Computed values

formula  case  functional  remark  result
a C dangling bond (backed by three Si) with added H near the interface of Al2O3 on 4H-SiC(0001)  1.1 Å into the 4H-SiC from interface 2, the C face, (000-1), of 4H-SiC against Al2O3  r²SCAN  one site in one model; this method missed its lab check  r(C-H) at charge 0 1.090 Å; harmonic C-H stretch frequency at charge 0 3101 cm^-1; anharmonic ν̃(C–H) stretch, charge state 0 2987 cm^-1; harmonic ν̃(C–D) for defect charge 0 2277 cm^-1; anharmonic C-D stretch wavenumber at charge state 0 2215 cm^-1
gaseous (SiMeCl2)2  name: 1,1,2,2-tetrachloro-1,2-dimethyldisilane  ωB97X-D3(BJ)  -  bond length r(C-H) 1.101 Å; bond length r(Si-C) 1.846 Å; bond length r(Si-Cl) 2.055 Å; r(Si-Si) 2.312 Å
gaseous tBuCOOH  name: pivalic acid  ωB97X-D3(BJ)  -  bond length r(C-H) 1.101 Å; shortest bond distance r(C–C) 1.527 Å; max. bond length d(C-C) 1.540 Å; smallest carbon-oxygen bond distance 1.206 Å; longest C–O bond distance 1.357 Å; bond length r(O-H) 0.971 Å
gaseous (CH2SiH2)3  name: 1,3,5-trisilacyclohexane  ωB97X-D3(BJ)  -  bond length r(C-H) 1.104 Å; bond length r(C-Si) 1.869 Å; bond length r(Si-H) 1.490 Å